Computed values

- rock-salt SrS (Fm-3m), +4.5% biaxial strain in the (111) plane, other dimensions held: PET-MAD-S 1.6+D3(BJ) (machine-learned potential) strain-induced change in total energy 40.72 meV per atom, average in-plane stress (tensile positive) 4.908 GPa
- wurtzite SiGe (P63mc), +3.6% (0001) biaxial strain, out-of-plane dimension fixed: PBE strain-induced change in total energy 31.71 meV per atom, average in-plane stress (tensile positive) 5.800 GPa
- GaAlBAs3 (P3m1), (11-20) plane strained biaxially by +1%: PET-OMat-S (machine-learned potential) strain-induced change in total energy 2.080 meV per atom, average in-plane stress (tensile positive) 1.628 GPa
- TiSi2C3 (I-4m2), -0.5% biaxial strain in the (001) plane: PBEsol strain-induced change in total energy 0.649 meV per atom, average in-plane stress (tensile positive) -1.716 GPa
- B6P (R-3m), +2.4% (0001) biaxial strain, out-of-plane dimension fixed: PET-OMat-S (machine-learned potential) strain-induced change in total energy 16.36 meV per atom, average in-plane stress (tensile positive) 11.84 GPa
- SnSi5 (I-4m2), +1.5% biaxial strain in the (001) plane: LAK strain-induced change in total energy 5.019 meV per atom, average in-plane stress (tensile positive) 2.329 GPa
- AlBP2 (P-4m2), -2% uniaxial deformation along [100]: PBE+D3 strain-induced change in total energy 4.176 meV per atom, σ (uniaxial, tension positive) -4.267 GPa
- InP, (111) plane strained biaxially by -1%: Vashishta (force field) strain-induced change in total energy 2.127 meV per atom, average in-plane stress (tensile positive) -1.367 GPa
- stishovite (SiO2), -1.2% uniaxial deformation along [110]: non-SCC DFTB (tight binding) strain-induced change in total energy 2.223 meV per atom, σ (uniaxial, tension positive) -8.056 GPa
- body-centered cubic V, (110) plane strained biaxially by +0.75%: MACE-MPA-0 (machine-learned potential) strain-induced change in total energy 0.467 meV per atom, average in-plane stress (tensile positive) 0.731 GPa
- α-AlF3, (0001) plane strained biaxially by +3%: BLYP (remark: doubtful) strain-induced change in total energy 9.572 meV per atom, average in-plane stress (tensile positive) 4.785 GPa
- InGaN2 (P-4m2), -1.2% uniaxial deformation along [001]: GFN1-xTB (tight binding) strain-induced change in total energy 0.464 meV per atom, σ (uniaxial, tension positive) -0.831 GPa